DFT results

Q: What does r2SCAN meta-GGA give for H interstitial in 1:1:1 (In:Ga:Mg) amorphous In-Ga-Mg oxide (q = -1, H–In = 1.83 and 2.02 Å, nearest O at 2.25 Å from H) (remark: a learned potential made the glass; this method's wavenumbers just missed their lab check)?
A: The highest harmonic wavenumber of H is 1577 cm-1 and the Bader charge of H is -0.46 e.